{"compound": "tetragonal PdFeOTe", "space_group": "P4/nmm", "system": "under uniaxial strain of -1% in the [110] direction", "method": "MACE-MPA-0 (machine-learned potential)", "remark": "doubtful: this method may have relaxed the cell to another structure than the given one", "volume [Å³/atom]": 17.4}
{"compound": "hexagonal LiSrP", "space_group": "P-6m2", "method": "CHGNet 0.3.0 (machine-learned potential)", "volume [Å³/atom]": 22.9}